First-principles data

Within HSE, ScMo2AlIn3 (Fmm2, orthorhombic) is found to have a longitudinal speed of sound in a polycrystal of 5.338 km/s, a transverse speed of sound in a polycrystal of 2.954 km/s and an elastic Debye temperature of 367.1 K.
Within HSE, Zr2VCu3 (R-3m, rhombohedral) is found to have a longitudinal speed of sound in a polycrystal of 4.497 km/s, a transverse speed of sound in a polycrystal of 2.076 km/s and an elastic Debye temperature of 275.1 K.
Rb3TeF (Pm-3m, cubic) was studied in HSE, where its longitudinal speed of sound in a polycrystal equals 3.004 km/s, its transverse speed of sound in a polycrystal equals 1.759 km/s and its elastic Debye temperature equals 178.7 K.
Within GGA-PBEsol, Ca4Pt4SiGe3 (R3) is found to have a longitudinal speed of sound in a polycrystal of 3.599 km/s, a transverse speed of sound in a polycrystal of 1.234 km/s and an elastic Debye temperature of 149.6 K.
Within GGA-PBEsol, NiAu2 (C2/m, monoclinic) is found to have a longitudinal speed of sound in a polycrystal of 3.759 km/s, a transverse speed of sound in a polycrystal of 1.550 km/s and an elastic Debye temperature of 212.7 K.
Si3GeC2 (Cmc21) was studied in PET-MAD-S 1.6 (machine-learned potential), where its longitudinal speed of sound in a polycrystal equals 8.923 km/s, its transverse speed of sound in a polycrystal equals 5.478 km/s and its elastic Debye temperature equals 762.0 K.
Ca4H6BrCl (C2/m, monoclinic) was studied in GGA-PBEsol, where its longitudinal speed of sound in a polycrystal equals 5.624 km/s, its transverse speed of sound in a polycrystal equals 3.321 km/s and its elastic Debye temperature equals 454.5 K.
antiperovskite Ba3SnO was studied in LDA, where its longitudinal speed of sound in a polycrystal equals 3.734 km/s, its transverse speed of sound in a polycrystal equals 2.187 km/s and its elastic Debye temperature equals 231.5 K.
Experiment gives HgTe (F-43m) a longitudinal speed of sound of 2.76 km/s (298 K). Experiment gives HgTe (zincblende, F-43m) a Debye temperature of 143 K (T → 0 limit, from elastic constants, ultrasonic pulse superposition). Within PET-MAD-S 1.6 (machine-learned potential), rocksalt HgTe is found to have a longitudinal speed of sound in a polycrystal of 2.837 km/s, a transverse speed of sound in a polycrystal of 1.403 km/s and an elastic Debye temperature of 153.7 K.
inverse Heusler Fe2CoAl was studied in r²SCAN (remark: doubtful), where its longitudinal speed of sound in a polycrystal equals 5.874 km/s, its transverse speed of sound in a polycrystal equals 2.887 km/s and its elastic Debye temperature equals 425.7 K.
Y4Se3STe2 (C2) was studied in GGA-PBEsol, where its longitudinal speed of sound in a polycrystal equals 3.909 km/s, its transverse speed of sound in a polycrystal equals 2.177 km/s and its elastic Debye temperature equals 231.2 K.
CrMn2Co (P4/mmm) was studied in GGA-PBEsol (remark: doubtful), where its longitudinal speed of sound in a polycrystal equals 6.468 km/s, its transverse speed of sound in a polycrystal equals 3.670 km/s and its elastic Debye temperature equals 542.4 K.
Within GGA-PBEsol, Pd6AgAlGa (Fmm2, orthorhombic) is found to have a longitudinal speed of sound in a polycrystal of 4.768 km/s, a transverse speed of sound in a polycrystal of 2.161 km/s and an elastic Debye temperature of 297.1 K.
Sc5TiIn6 (Immm, orthorhombic) was studied in GGA-PBEsol, where its longitudinal speed of sound in a polycrystal equals 4.686 km/s, its transverse speed of sound in a polycrystal equals 2.697 km/s and its elastic Debye temperature equals 323.0 K.
Within HSE03, La4AsPTe2 (Pmm2, orthorhombic) is found to have a longitudinal speed of sound in a polycrystal of 4.282 km/s, a transverse speed of sound in a polycrystal of 2.429 km/s and an elastic Debye temperature of 255.5 K.
Within MACE-MPA-0 (machine-learned potential), InNiBi (F-43m, cubic) is found to have a longitudinal speed of sound in a polycrystal of 3.283 km/s, a transverse speed of sound in a polycrystal of 1.669 km/s and an elastic Debye temperature of 197.3 K.
InGa3Al2P3Sb2As (P1, triclinic) was studied in PET-OMat-S (machine-learned potential), where its longitudinal speed of sound in a polycrystal equals 4.802 km/s, its transverse speed of sound in a polycrystal equals 2.732 km/s and its elastic Debye temperature equals 309.0 K.
HfZr3Al2 (P-3m1, trigonal) was studied in HSE, where its longitudinal speed of sound in a polycrystal equals 5.307 km/s, its transverse speed of sound in a polycrystal equals 3.002 km/s and its elastic Debye temperature equals 364.1 K.
Zn4SiGe3O12 (R3, rhombohedral) was studied in GGA-PBEsol, where its longitudinal speed of sound in a polycrystal equals 7.676 km/s, its transverse speed of sound in a polycrystal equals 4.252 km/s and its elastic Debye temperature equals 671.4 K.
Li3AlGa2O6 (C2/m, monoclinic) was studied in GGA-PBEsol, where its longitudinal speed of sound in a polycrystal equals 7.495 km/s, its transverse speed of sound in a polycrystal equals 4.403 km/s and its elastic Debye temperature equals 709.4 K.
Within GGA-PBEsol, Mg3HfTiMnN6 (C2) is found to have a longitudinal speed of sound in a polycrystal of 8.137 km/s, a transverse speed of sound in a polycrystal of 4.939 km/s and an elastic Debye temperature of 756.2 K.
Measurements on AlN (P63mc) find a longitudinal speed of sound of 10.45 km/s (ceramic, sintered, 4-6 um grains, 1-2% voids) and a transverse speed of sound of 6.27 km/s (ceramic, density 3.23 g/cm3). Measurements on AlN (wurtzite, P63mc) find a Debye temperature of 1150 K. Within PET-OMat-S (machine-learned potential), zincblende AlN is found to have a longitudinal speed of sound in a polycrystal of 10.58 km/s, a transverse speed of sound in a polycrystal of 6.268 km/s and an elastic Debye temperature of 939.0 K.
Within GGA-PBEsol, Sr2LaYO8 (Cm, monoclinic) is found to have a longitudinal speed of sound in a polycrystal of 4.744 km/s, a transverse speed of sound in a polycrystal of 2.266 km/s and an elastic Debye temperature of 307.1 K.
Cr2Cu2SbS6 (C2/m, monoclinic) was studied in GGA-PBEsol, where its longitudinal speed of sound in a polycrystal equals 4.522 km/s, its transverse speed of sound in a polycrystal equals 2.005 km/s and its elastic Debye temperature equals 245.3 K.
Within HSE12s, NaLi2Rh3S6 (R-3, rhombohedral) is found to have a longitudinal speed of sound in a polycrystal of 5.407 km/s, a transverse speed of sound in a polycrystal of 3.010 km/s and an elastic Debye temperature of 393.4 K.
Ga6AsN5 (P31m, trigonal) was studied in PET-MAD-S 1.6 (machine-learned potential), where its longitudinal speed of sound in a polycrystal equals 6.749 km/s, its transverse speed of sound in a polycrystal equals 3.827 km/s and its elastic Debye temperature equals 540.6 K.
Within PET-OMAD-S (machine-learned potential), In4Al2P2SbAs3 (Pm) is found to have a longitudinal speed of sound in a polycrystal of 4.353 km/s, a transverse speed of sound in a polycrystal of 2.308 km/s and an elastic Debye temperature of 258.1 K.
Within GGA-PBEsol, La5ScAs2S (Cm, monoclinic) is found to have a longitudinal speed of sound in a polycrystal of 3.551 km/s, a transverse speed of sound in a polycrystal of 1.894 km/s and an elastic Debye temperature of 208.8 K.
In experiments on H4NCl (solid, Pm-3m), the Debye temperature is 270 K (from elastic constants). Within SevenNet-l3i5 (machine-learned potential), H4NCl (P-43m, cubic) is found to have a longitudinal speed of sound in a polycrystal of 5.185 km/s, a transverse speed of sound in a polycrystal of 2.708 km/s and an elastic Debye temperature of 423.1 K.
YScAuAg (F-43m, cubic) was studied in PET-MAD-S 1.6 (machine-learned potential), where its longitudinal speed of sound in a polycrystal equals 3.757 km/s, its transverse speed of sound in a polycrystal equals 1.766 km/s and its elastic Debye temperature equals 212.1 K.
KRb5Br6 (Cm, monoclinic) was studied in GGA-PBEsol, where its longitudinal speed of sound in a polycrystal equals 2.602 km/s, its transverse speed of sound in a polycrystal equals 1.401 km/s and its elastic Debye temperature equals 137.1 K.
BaCuSi (P213, cubic) was studied in PET-MAD-S 1.6 (machine-learned potential), where its longitudinal speed of sound in a polycrystal equals 4.176 km/s, its transverse speed of sound in a polycrystal equals 2.213 km/s and its elastic Debye temperature equals 254.8 K.